DFT results

DFT-r2SCAN gives the 197Au Mössbauer effect in SrY2Au2 (P4/mbm, no. 127) a quadrupole splitting ΔE_Q of Au of -2.31 mm/s, a zz component of the Au electric-field-gradient tensor in its principal axis system of -21.3 ×10²¹ V/m² and an Au-site field-gradient asymmetry parameter of 0.35.
r2SCAN with HSE06 band edges gives a La substitutional on Ba (La_Ba) in Ba3AlF9 (Pnma, no. 62) (Wyckoff 4c, x = 0.05, y = 0.25, z = 0.1, in the chemical potential limit that most favors the defect) (remark: further charges may be stable) an energy of formation for net charge +1 with the electron chemical potential at the VBM of -5.94 eV and an energy of formation for net charge -3 with the electron chemical potential at the VBM of 27.20 eV.
r2SCAN+rVV10 predicts that HgN3 (P21/c, no. 14) has a zz component of the Hg electric-field-gradient tensor in its principal axis system of -57.9 ×10²¹ V/m², a Hg-site field-gradient asymmetry parameter of 0.12, a magnitude of e²qQ/h at the Hg site of 541 MHz and a highest Hg NQR frequency of 271 MHz.
DFT-r2SCAN gives Ni2Pt2Cu (Immm) a Ni-site field-gradient asymmetry parameter of 0.03, a zz component of the Pt electric-field-gradient tensor in its principal axis system of -7.77 ×10²¹ V/m² and a Pt-site field-gradient asymmetry parameter of 0.93.
r2SCAN+SOC predicts that Nb2Co3B2 (C2/m, no. 12) has a MAE density of 0.55 MJ/m³ and a MAE of 0.13 meV per magnetic atom.
r2SCAN+SOC predicts that Ca2Fe2Co3C4 (Fmmm, no. 69) has a MAE density of 0.023 MJ/m³ and a MAE of 0.0057 meV per magnetic atom.
DFT-HSE06 predicts that Sr4AsS2 (Cmcm, no. 63) has a computed minimum direct energy gap of 0.66 eV.
r2SCAN+U predicts that C15 EuIr2 has a Curie temp. of 291 K, a magnetic ordering temperature in the mean-field approximation of 315 K and a Curie-Weiss temperature θ_CW of 315 K.
DFT-r2SCAN gives Zr3MnRu2 (P4/mmm, no. 123) (remark: With all its spins parallel, the crystal lies 8.0 meV per spin above this order in r2SCAN, which is far less than in the model. So its spins don't follow the model, and none of these values can be relied on) an AFM ordering temperature (T_N) of 1090 K, a magnetic ordering temperature in the mean-field approximation of 1500 K, a Curie-Weiss temperature θ_CW of 1310 K, a magnon bandwidth W of 688 meV, a fastest spin-wave speed of 53 km s⁻¹ and a slowest magnon speed of 40 km s⁻¹.
r2SCAN+rVV10 with HSE06 band edges gives the cubic cesium hexachloroplumbate(IV) (110)/monoclinic bismuth diselenide (100) interface a valence band discontinuity ΔE_v (positive if higher in Cs2PbCl6) of -2.06 eV and a conduction band discontinuity ΔE_c (positive if higher in Cs2PbCl6) of -0.33 eV.
r2SCAN+SOC predicts that CrHfTe4 (P2/m, no. 10) has a Cr orbital moment for magnetization along [1 0 0.84] of 0.037 Bohr magnetons, a Hf orbital moment for magnetization along [1 0 0.84] of 0.005 Bohr magnetons, a μ_orb of Cr (spins ∥ b) of 0.038 Bohr magnetons and a μ_orb of Hf (spins ∥ b) of 0.008 Bohr magnetons.
DFT-r2SCAN predicts that the 197Au Mössbauer effect in Y4AuS2 (Cmcm, no. 63) has a quadrupole splitting ΔE_Q of Au of -2.63 mm/s, a zz component of the Au electric-field-gradient tensor in its principal axis system of -22.6 ×10²¹ V/m² and an Au-site field-gradient asymmetry parameter of 0.79.